First-principles data

r2SCAN gives the Br_Te defect (site 4 of 5) in Cd₅ZnSeTe₅ (P3m1, trigonal) (1 of 15 replaced) a lattice constant a of 4.543 Å, a lattice constant c of 22.31 Å, a mean distance from the doped site to its 4 nearest neighbours of 2.903 Å and a change in volume per atom of 0.519 %.